According to PET-OMat-S (machine-learned potential), the (0001) facet of Pt3Sn intermetallic (P63/mmc) (9.2 Å thick film) has a surface energy σ of 1.00 J m⁻². According to LAK, the (100) facet of magnesium zirconium titanium oxide MgZrTiO5 (C2/m) (10.0 Å thick film) (remark: doubtful: it includes the strain energy of another functional's geometry) has a surface energy σ of 1.55 J m⁻². According to r²SCAN, the (110) facet of V4MoIr5 intermetallic (P4/mmm) (7.7 Å thick film) has a surface energy σ of 3.29 J m⁻². According to r²SCAN+D3(BJ), the (11-20) facet of sodium gallium silicide NaGaSi (P63/mmc) (4.1 Å thick film) has a surface energy σ of 1.00 J m⁻². According to HSE06, the (001) surface of Ca3InN3 (Cmcm) (10.0 Å film) has a surface energy σ of 0.61 J m⁻². At the PBEsol level, the (001) surface of ZrTiN2 (I41/amd) (4.4 Å film) shows a surface energy σ of 1.59 J m⁻². At the PBEsol level, the (100) facet of LaRhPtAl2 intermetallic (P4/nmm) (8.7 Å thick film) shows a surface energy σ of 1.54 J m⁻². According to rev-vdW-DF2, the (100) surface of CuAl2AsSe2 (I-4m2) (9.9 Å film) (remark: doubtful: it includes the strain energy of another functional's geometry) has a surface energy σ of 0.72 J m⁻². According to r²SCAN+rVV10, the (001) surface of V4GaS8 (F-43m) (9.5 Å film) (remark: doubtful: it includes the strain energy of another functional's geometry) has a surface energy σ of 0.53 J m⁻². According to vdW-DF3-opt1, the (10-10) facet of Y3PtAu2In3 intermetallic (P-62m) (6.6 Å thick film) (remark: doubtful: it includes the strain energy of another functional's geometry) has a surface energy σ of 1.51 J m⁻². According to BLYP, the (001) facet of Sc2Pd3Au4 intermetallic (C2/m) (8.0 Å thick film) (remark: doubtful: it includes the strain energy of another functional's geometry) has a surface energy σ of 0.89 J m⁻². According to rev-vdW-DF2, the (0001) facet of Pt7Ag2 intermetallic (P-31m) (20.7 Å thick film) (remark: doubtful: it includes the strain energy of another functional's geometry) has a surface energy σ of 1.70 J m⁻². At the MACE-MPA-0 (machine-learned potential) level, the (100) facet of ScMo5 intermetallic (C2/m) (19.1 Å thick film) shows a surface energy σ of 3.13 J m⁻². At the r²SCAN level, the (110) surface of Ti4MoCo3 (P4/mmm) (6.4 Å film) shows a surface energy σ of 2.21 J m⁻². According to HSE03, Pd6Ge2As (10-10) (P-62m) (17.8 Å thick film) (remark: doubtful: it includes the strain energy of another functional's geometry) has a surface energy σ of 1.31 J m⁻². According to PBEsol, the (110) surface of NbCr (Pm-3m) (10.8 Å film) has a surface energy σ of 2.82 J m⁻². At the MACE-MPA-0 (machine-learned potential) level, the (110) facet of PtPd3Au2 intermetallic (P4/mmm) (11.9 Å thick film) shows a surface energy σ of 1.41 J m⁻². At the MACE-MPA-0 (machine-learned potential) level, the (11-20) facet of CoNiCu2 intermetallic (P-6m2) (6.2 Å thick film) shows a surface energy σ of 1.95 J m⁻². According to r²SCAN, the (0001) facet of strontium silver sulfide SrAg2S2 (P-3m1) (13.8 Å thick film) has a surface energy σ of 0.41 J m⁻². According to PBEsol, the (11-20) facet of magnesium lead tin selenide MgPbSnSe3 (P3m1) (8.3 Å thick film) has a surface energy σ of 0.36 J m⁻². According to PET-OMat-S (machine-learned potential), the (11-20) facet of Mg2YPd4Al intermetallic (R-3m) (6.8 Å thick film) has a surface energy σ of 0.97 J m⁻². At the PET-OMAD-S (machine-learned potential) level, the (10-10) facet of magnesium scandium nitride MgSc2N (P63/mmc) (13.9 Å thick film) shows a surface energy σ of 1.35 J m⁻². At the WC level, the (10-10) facet of Y3Pt2AgIn3 intermetallic (P-62m) (20.0 Å thick film) (remark: doubtful: it includes the strain energy of another functional's geometry) shows a surface energy σ of 1.47 J m⁻². According to r²SCAN, the (110) surface of Zr4CrZn3 (P4/mmm) (6.9 Å film) (remark: doubtful) has a surface energy σ of 1.62 J m⁻². At the r²SCAN level, the (010) facet of manganese boride Mn2B (Fddd) (3.5 Å thick film) (remark: doubtful: the reference from which the result counts may be unsound) shows a surface energy σ of 2.15 J m⁻². At the r²SCAN level, the (11-20) facet of Ti2TaCu6 intermetallic (P6/mmm) (10.9 Å thick film) shows a surface energy σ of 2.44 J m⁻². According to HSE12, the (100) facet of magnesium sulfide MgS (P42/mnm) (10.2 Å thick film) (remark: doubtful: it includes the strain energy of another functional's geometry) has a surface energy σ of 0.44 J m⁻². According to r²SCAN, AlGa2P2Sb (010) (Cm) (8.0 Å thick film) has a surface energy σ of 0.75 J m⁻². At the BEEF-vdW level, the (11-20) surface of MgLuAlO4 (R3m) (6.7 Å film) (remark: doubtful: it includes the strain energy of another functional's geometry) shows a surface energy σ of 1.14 J m⁻². According to PBEsol, the (110) facet of Ti8Nb intermetallic (I4/mmm) (12.3 Å thick film) has a surface energy σ of 1.84 J m⁻². At the BLYP level, the (101) facet of Nb4VRu intermetallic (P4/mmm) (9.0 Å thick film) (remark: doubtful: it includes the strain energy of another functional's geometry) shows a surface energy σ of 1.91 J m⁻². At the rigid-ion Morse (force field) level, delafossite CuScO2 (11-20) (R-3m) (6.4 Å thick film) shows a surface energy σ of 1.13 J m⁻².